{"compound": "Sr₄PdPt₃", "space_group": "Pmm2", "method": "r²SCAN", "reflectance (450 nm) [%]": 45, "reflectance (550 nm) [%]": 41, "reflectance (633 nm) [%]": 41, "reflectance (650 nm) [%]": 42}
{"compound": "MgZn2Br6·6H2O", "space_group": "Immm", "method": "r2SCAN+rVV10", "elastic constant (C44) [GPa]": 1.6, "elastic constant (C55) [GPa]": 2.9, "elastic constant (C66) [GPa]": 0.9}
{"compound": "Ge₃Si₁₃", "space_group": "P1", "method": "r²SCAN", "electron mass (at 5° from the normal to the bc plane) [m_e]": 0.28, "electron mass (at 21° from the normal to the ac plane) [m_e]": 0.29, "electron mass (at 18° from c) [m_e]": 0.30}
{"compound": "KRaVS₄", "space_group": "P2₁/m", "method": "r2SCAN+rVV10", "energy above hull [meV/atom]": 2, "cohesive energy [eV/atom]": 4.41, "density [g/cm³]": 3.72, "formation energy with spin-orbit coupling [eV/atom]": -1.578}